Simulation summary

When monoclinic ordered WS<sub>1.5</sub>Te<sub>0.25</sub>Se<sub>0.25</sub> (Pm) is calculated with MACE-MPA-0+D3(BJ) (machine-learned potential), the Voigt–Reuss–Hill shear modulus is 29.96 GPa, the Young's modulus (Voigt–Reuss–Hill average) is 78.00 GPa, the highest Gamma-point phonon wavenumber of the calculated cell is 424.2 cm^-1, the energy relative to the composition-weighted average of W<sub>2</sub>S<sub>3</sub>Se and W<sub>2</sub>S<sub>3</sub>Te in their P2/m forms is 2.320 meV/atom and the ν<sub>H</sub> is 0.302. We ran SevenNet-l3i5 (machine-learned potential) on monoclinic Sn<sub>5</sub>Ge<sub>2</sub>Si<sub>5</sub> (Pm) and found that its Voigt–Reuss–Hill shear modulus is 22.98 GPa, its Young's modulus (Voigt–Reuss–Hill average) is 60.84 GPa, its ν<sub>H</sub> is 0.324 and its Vickers hardness (empirical model) is 3.469 GPa. We ran PET-OMat-S (machine-learned potential) on Ni2CuAl4 (R3m) and found that its Voigt–Reuss–Hill shear modulus is 44.68 GPa, its Young's modulus (Voigt–Reuss–Hill average) is 119.0 GPa, its elastic modulus C<sub>11</sub> is 160.2 GPa, its elastic modulus C<sub>12</sub> is 100.3 GPa, its elastic modulus C<sub>13</sub> is 70.73 GPa and its elastic modulus C<sub>33</sub> is 271.4 GPa. We ran PET-OMat-S (machine-learned potential) on tetragonal MnRu<sub>5</sub>Al<sub>10</sub> (I4mm) and found that its Voigt–Reuss–Hill shear modulus is 91.21 GPa, its Young's modulus (Voigt–Reuss–Hill average) is 230.5 GPa, its highest Gamma-point phonon wavenumber of the calculated cell is 420.2 cm^-1, its energy relative to the composition-weighted average of Mn<sub>3</sub>Al<sub>5</sub> and Ru<sub>3</sub>Al<sub>5</sub> in their P4/mmm forms is 6.813 meV/atom, its ν<sub>H</sub> is 0.264 and its longitudinal sound speed in the polycrystalline material is 6.764 km/s. When monoclinic ZnInGa (C2/m) is calculated with PET-OMAD-S (machine-learned potential), the Voigt–Reuss–Hill shear modulus is 14.50 GPa, the Young's modulus (Voigt–Reuss–Hill average) is 40.00 GPa, the ν<sub>H</sub> is 0.379, the longitudinal sound speed in the polycrystalline material is 3.234 km/s, the polycrystalline transverse sound velocity is 1.426 km/s and the Debye temperature derived from elastic moduli is 178.3 K. We ran HSE06 hybrid DFT on tetragonal AgHg<sub>2</sub>AlTe<sub>4</sub> (I-42m) and found that its Voigt–Reuss–Hill shear modulus is 16.77 GPa, its Young's modulus (Voigt–Reuss–Hill average) is 44.46 GPa, its elastic modulus C<sub>11</sub> is 56.88 GPa, its elastic modulus C<sub>12</sub> is 35.09 GPa, its elastic modulus C<sub>13</sub> is 36.09 GPa and its elastic modulus C<sub>33</sub> is 55.00 GPa. When monoclinic Bi<sub>5</sub>SbS<sub>9</sub> (Cm) is calculated with MACE-MPA-0+D3(BJ) (machine-learned potential), the Voigt–Reuss–Hill shear modulus is 16.83 GPa, the Young's modulus (Voigt–Reuss–Hill average) is 42.52 GPa, the highest Gamma-point phonon wavenumber of the calculated cell is 275.3 cm^-1 and the ν<sub>H</sub> is 0.263. When tetragonal Cs<sub>2</sub>MgMnF<sub>6</sub> (P4/mmm) is calculated with SevenNet-0+D3(BJ) (machine-learned potential), the Voigt–Reuss–Hill shear modulus is 30.01 GPa, the Young's modulus (Voigt–Reuss–Hill average) is 77.16 GPa, the elastic modulus C<sub>11</sub> is 103.5 GPa, the elastic modulus C<sub>12</sub> is 34.92 GPa, the elastic modulus C<sub>13</sub> is 42.52 GPa and the elastic modulus C<sub>33</sub> is 92.50 GPa. When cubic LiSr<sub>4</sub>Nb<sub>3</sub>O<sub>12</sub> (Im-3m) is calculated with MACE-MPA-0 (machine-learned potential), the Voigt–Reuss–Hill shear modulus is 69.14 GPa, the Young's modulus (Voigt–Reuss–Hill average) is 173.4 GPa, the elastic modulus C<sub>11</sub> is 223.9 GPa, the elastic modulus C<sub>12</sub> is 64.34 GPa, the elastic modulus C<sub>44</sub> is 62.84 GPa and the highest Gamma-point phonon wavenumber of the calculated cell is 813.5 cm^-1. When tetragonal Cr<sub>3</sub>Al<sub>4</sub> (I4/mmm) is calculated with PET-OMat-S (machine-learned potential), the Voigt–Reuss–Hill shear modulus is 82.47 GPa, the Young's modulus (Voigt–Reuss–Hill average) is 206.5 GPa, the elastic modulus C<sub>11</sub> is 228.9 GPa, the elastic modulus C<sub>12</sub> is 110.4 GPa, the elastic modulus C<sub>13</sub> is 103.8 GPa and the elastic modulus C<sub>33</sub> is 171.8 GPa. When orthorhombic WPd<sub>2</sub>Pt<sub>6</sub> (Immm) is calculated with EAM (force field), the Voigt–Reuss–Hill shear modulus is 50.61 GPa, the Young's modulus (Voigt–Reuss–Hill average) is 142.3 GPa, the highest Gamma-point phonon wavenumber of the calculated cell is 182.6 cm^-1, the energy relative to the composition-weighted average of WPt<sub>8</sub> and WPd<sub>8</sub> in their I4/mmm forms is -10.55 meV/atom, the ν<sub>H</sub> is 0.406 and the longitudinal sound speed in the polycrystalline material is 4.102 km/s. We ran PET-OMAD-S (machine-learned potential) on monoclinic LaLuW<sub>2</sub>O<sub>8</sub> (C2) and found that its Voigt–Reuss–Hill shear modulus is 38.47 GPa, its Young's modulus (Voigt–Reuss–Hill average) is 102.0 GPa, its highest Gamma-point phonon wavenumber of the calculated cell is 769.9 cm^-1, its energy relative to the composition-weighted average of LuWO<sub>4</sub> and LaWO<sub>4</sub> in their C2/c forms is 12.55 meV/atom, its ν<sub>H</sub> is 0.326 and its longitudinal sound speed in the polycrystalline material is 4.151 km/s. When Ca3Mg4 (P63/m) is calculated with MEAM (force field), the Voigt–Reuss–Hill shear modulus is 5.94 GPa, the Young's modulus (Voigt–Reuss–Hill average) is 16.73 GPa, the elastic modulus C<sub>11</sub> is 38.69 GPa, the elastic modulus C<sub>12</sub> is 32.74 GPa, the elastic modulus C<sub>13</sub> is 18.42 GPa and the elastic modulus C<sub>33</sub> is 54.76 GPa. When monoclinic YHOS (P2<sub>1</sub>/m) is calculated with r2SCAN meta-GGA, the Voigt–Reuss–Hill shear modulus is 34.14 GPa, the Young's modulus (Voigt–Reuss–Hill average) is 88.89 GPa, the ν<sub>H</sub> is 0.302, the longitudinal sound speed in the polycrystalline material is 5.701 km/s, the polycrystalline transverse sound velocity is 3.037 km/s and the Debye temperature derived from elastic moduli is 405.4 K. When InGa2As2Sb (Cm) is calculated with PET-OMat-S (machine-learned potential), the Voigt–Reuss–Hill shear modulus is 29.46 GPa, the Young's modulus (Voigt–Reuss–Hill average) is 73.83 GPa, the ν<sub>H</sub> is 0.253, the Vickers hardness (empirical model) is 4.448 GPa, the longitudinal sound speed in the polycrystalline material is 4.116 km/s and the polycrystalline transverse sound velocity is 2.367 km/s. When monoclinic ordered Al<sub>0.625</sub>In<sub>0.125</sub>Ga<sub>0.25</sub>Te<sub>0.5</sub>Se<sub>0.5</sub> (Pm) is calculated with PET-MAD-S 1.6+D3(BJ) (machine-learned potential), the Voigt–Reuss–Hill shear modulus is 16.76 GPa, the Young's modulus (Voigt–Reuss–Hill average) is 41.66 GPa, the highest Gamma-point phonon wavenumber of the calculated cell is 434.6 cm^-1, the energy relative to the composition-weighted average of In<sub>3</sub>GaTe<sub>2</sub>Se<sub>2</sub> and Al<sub>3</sub>GaTe<sub>2</sub>Se<sub>2</sub> in their R3m forms is 0.683 meV/atom and the ν<sub>H</sub> is 0.242. When monoclinic ordered BaCaCdAs<sub>0.5</sub>P<sub>0.5</sub>Bi (Cm) is calculated with SevenNet-0 (machine-learned potential), the Voigt–Reuss–Hill shear modulus is 7.17 GPa, the Young's modulus (Voigt–Reuss–Hill average) is 19.76 GPa, the highest Gamma-point phonon wavenumber of the calculated cell is 189.4 cm^-1, the energy relative to the composition-weighted average of BaCaCdAsBi and BaCaCdPBi in their Cmc21 forms is 1.455 meV/atom, the ν<sub>H</sub> is 0.378 and the longitudinal sound speed in the polycrystalline material is 2.524 km/s. When BaAs2P (C2/m) is calculated with PET-OMAD-S (machine-learned potential), the Voigt–Reuss–Hill shear modulus is 21.13 GPa, the Young's modulus (Voigt–Reuss–Hill average) is 53.87 GPa, the ν<sub>H</sub> is 0.275, the longitudinal sound speed in the polycrystalline material is 3.664 km/s, the polycrystalline transverse sound velocity is 2.042 km/s and the Debye temperature derived from elastic moduli is 228.3 K. When cubic IrRhZnAl (P-43m) is calculated with MACE-MPA-0 (machine-learned potential), the Voigt–Reuss–Hill shear modulus is 100.5 GPa, the Young's modulus (Voigt–Reuss–Hill average) is 257.8 GPa, the elastic modulus C<sub>11</sub> is 306.0 GPa, the elastic modulus C<sub>12</sub> is 144.4 GPa, the elastic modulus C<sub>44</sub> is 116.2 GPa and the ν<sub>H</sub> is 0.283. When Zn2SnGeO6 (R3) is calculated with SevenNet-l3i5+D3(BJ) (machine-learned potential), the Voigt–Reuss–Hill shear modulus is 82.60 GPa, the Young's modulus (Voigt–Reuss–Hill average) is 216.0 GPa, the highest Gamma-point phonon wavenumber of the calculated cell is 679.4 cm^-1, the energy relative to the composition-weighted average of ZnSnO<sub>3</sub> and ZnGeO<sub>3</sub> in their R3c forms is 2.566 meV/atom, the ν<sub>H</sub> is 0.308 and the longitudinal sound speed in the polycrystalline material is 6.754 km/s. We ran r2SCAN meta-GGA on Ni7Zn3 (C2/m) (remark: doubtful) and found that its Voigt–Reuss–Hill shear modulus is 75.69 GPa, its Young's modulus (Voigt–Reuss–Hill average) is 200.0 GPa, its ν<sub>H</sub> is 0.321, its longitudinal sound speed in the polycrystalline material is 5.632 km/s, its polycrystalline transverse sound velocity is 2.890 km/s and its Debye temperature derived from elastic moduli is 431.7 K. We ran PET-MAD-S 1.6+D3(BJ) (machine-learned potential) on Ga2SeS (Cm) and found that its Voigt–Reuss–Hill shear modulus is 20.31 GPa, its Young's modulus (Voigt–Reuss–Hill average) is 50.92 GPa, its energy relative to the composition-weighted average of GaSe and GaS in their R3m forms is 5.777 meV/atom and its ν<sub>H</sub> is 0.254. We ran EAM (force field) on rhombohedral Co<sub>2</sub>PdNi<sub>4</sub> (R3m) and found that its Voigt–Reuss–Hill shear modulus is 64.78 GPa, its Young's modulus (Voigt–Reuss–Hill average) is 172.4 GPa, its elastic modulus C<sub>11</sub> is 281.0 GPa, its elastic modulus C<sub>12</sub> is 126.9 GPa, its elastic modulus C<sub>13</sub> is 104.2 GPa and its elastic modulus C<sub>33</sub> is 293.2 GPa. We ran MACE-MPA-0 (machine-learned potential) on orthorhombic YWN<sub>2</sub> (Pnma) and found that its Voigt–Reuss–Hill shear modulus is 113.3 GPa, its Young's modulus (Voigt–Reuss–Hill average) is 290.6 GPa, its ν<sub>H</sub> is 0.282, its longitudinal sound speed in the polycrystalline material is 6.036 km/s, its polycrystalline transverse sound velocity is 3.324 km/s and its Debye temperature derived from elastic moduli is 479.4 K. When monoclinic Pb<sub>4</sub>AtI<sub>7</sub> (Cm) is calculated with rVV10, the Voigt–Reuss–Hill shear modulus is 7.09 GPa, the Young's modulus (Voigt–Reuss–Hill average) is 18.64 GPa, the highest Gamma-point phonon wavenumber of the calculated cell is 120.1 cm^-1, the energy relative to the composition-weighted average of PbAt<sub>2</sub> and PbI<sub>2</sub> in their P63mc forms is 0.306 meV/atom, the ν<sub>H</sub> is 0.314 and the hole effective mass m<sub>h</sub>* harmonically averaged over directions is 0.605 m0. We ran PET-OMAD-S (machine-learned potential) on monoclinic V<sub>5</sub>Ru<sub>2</sub> (C2/m) and found that its Voigt–Reuss–Hill shear modulus is 92.33 GPa, its Young's modulus (Voigt–Reuss–Hill average) is 243.4 GPa, its ν<sub>H</sub> is 0.318, its longitudinal sound speed in the polycrystalline material is 6.428 km/s, its polycrystalline transverse sound velocity is 3.319 km/s and its Debye temperature derived from elastic moduli is 471.4 K. We ran PBEsol+U on BaSrZrTiO6 (F-43m) and found that its Voigt–Reuss–Hill shear modulus is 103.3 GPa, its Young's modulus (Voigt–Reuss–Hill average) is 256.8 GPa, its highest Gamma-point phonon wavenumber of the calculated cell is 807.5 cm^-1, its ν<sub>H</sub> is 0.243, its longitudinal sound speed in the polycrystalline material is 7.295 km/s and its polycrystalline transverse sound velocity is 4.250 km/s. We ran SevenNet-0 (machine-learned potential) on Ba2MnSi3 (Fmmm) and found that its Voigt–Reuss–Hill shear modulus is 20.85 GPa, its Young's modulus (Voigt–Reuss–Hill average) is 54.03 GPa, its highest Gamma-point phonon wavenumber of the calculated cell is 313.7 cm^-1, its ν<sub>H</sub> is 0.296, its longitudinal sound speed in the polycrystalline material is 4.048 km/s and its polycrystalline transverse sound velocity is 2.180 km/s. When NiPtCu12 (P-1) is calculated with MACE-MPA-0 (machine-learned potential), the Voigt–Reuss–Hill shear modulus is 51.44 GPa, the Young's modulus (Voigt–Reuss–Hill average) is 137.8 GPa, the highest Gamma-point phonon wavenumber of the calculated cell is 234.8 cm^-1, the energy relative to the composition-weighted average of NiCu<sub>6</sub> and PtCu<sub>6</sub> in their C2/m forms is -4.715 meV/atom, the ν<sub>H</sub> is 0.339 and the longitudinal sound speed in the polycrystalline material is 4.636 km/s. We ran PET-OMat-S (machine-learned potential) on Ba2FeCu3Ga10 (Cm) and found that its Voigt–Reuss–Hill shear modulus is 35.50 GPa, its Young's modulus (Voigt–Reuss–Hill average) is 88.39 GPa, its highest Gamma-point phonon wavenumber of the calculated cell is 294.8 cm^-1, its energy relative to the composition-weighted average of BaFe<sub>2</sub>Ga<sub>5</sub> and BaCu<sub>2</sub>Ga<sub>5</sub> in their Immm forms is -4.798 meV/atom, its ν<sub>H</sub> is 0.245 and its longitudinal sound speed in the polycrystalline material is 4.001 km/s. We ran DFT (PBEsol) on cubic NaCaP (F-43m) and found that its Voigt–Reuss–Hill shear modulus is 24.79 GPa, its Young's modulus (Voigt–Reuss–Hill average) is 61.54 GPa, its elastic modulus C<sub>11</sub> is 79.02 GPa, its elastic modulus C<sub>12</sub> is 19.92 GPa and its elastic modulus C<sub>44</sub> is 22.04 GPa. When triclinic NaInAs (P-1) is calculated with DFT (PBEsol), the Voigt–Reuss–Hill shear modulus is 13.03 GPa, the Young's modulus (Voigt–Reuss–Hill average) is 34.15 GPa, the ν<sub>H</sub> is 0.311, the longitudinal sound speed in the polycrystalline material is 3.271 km/s, the polycrystalline transverse sound velocity is 1.714 km/s and the Debye temperature derived from elastic moduli is 191.3 K.